First-principles data

Calculations on SnGe4Si7 (space group P3m1, #156) with r²SCAN+SOC yield a formation energy of 0.1 eV atom⁻¹.
With r²SCAN, we obtain for Cd4Pt2InAl (space group P-6m2) a formation energy of -0.4 eV atom⁻¹.
With GGA-PBEsol, we obtain for CsRb2InCl4 (space group P2/m) a formation energy of -1.7 eV atom⁻¹.
Calculations on AlSiTe3 (space group C2/m, #12) with r²SCAN+SOC (remark: doubtful: it includes the strain energy of another functional's geometry) yield a formation energy of -0.3 eV atom⁻¹.
With HSE, we obtain for RuAl3 (space group C2/c, #15) a formation energy of -0.5 eV atom⁻¹.
With GGA-PBEsol, we obtain for SrRuSi3 (space group I4mm) a formation energy of -0.5 eV atom⁻¹.
Calculations on ordered Sc0.25In0.25Al0.5N (space group P-4m2, #115) with vdW-DF-cx (remark: doubtful: it includes the strain energy of another functional's geometry) yield a formation energy of -1.3 eV atom⁻¹.
Calculations on CaIrGaSi (space group R3m) with HSE (remark: doubtful: it includes the strain energy of another functional's geometry) yield a formation energy of -0.7 eV atom⁻¹.
Calculations on TiNiSi2 (space group Pmn21, #31) with MS-PBEl (remark: doubtful: it includes the strain energy of another functional's geometry) yield a formation energy of -0.5 eV atom⁻¹.
Calculations on MoGeSi (space group C2/m, #12) with SevenNet-l3i5 (machine-learned potential) yield a formation energy of -0.3 eV atom⁻¹.
With r²SCAN, we obtain for ZrTaNb (space group P3m1, #156) a formation energy of 0.1 eV atom⁻¹.
Calculations on NaScAg2Cl6 (space group R3, #146) with PET-OMAD-S (machine-learned potential) yield a formation energy of -1.4 eV atom⁻¹.
With r²SCAN+D3(BJ), we obtain for LaClBrI (space group R3m, #160) a formation energy of -2.3 eV atom⁻¹.
Calculations on SiWO5 (space group C2/c) with HSE yield a formation energy of -2.4 eV atom⁻¹.
Calculations on Ru2Ge (space group Immm) with RPA@r²SCAN yield a formation energy of 0.1 eV atom⁻¹.
With GGA-PBEsol, we obtain for Zn7Se3Te4 (space group R3m, #160) a formation energy of -0.5 eV atom⁻¹.